Formula & Symmetry & Method & DOS near E$_F$ (about ±0.4 eV) [states/eV per atom] \\
\hline
RhPt$_2$Pd$_8$ & No. 12 & DFT (PBEsol) & 1.657 \\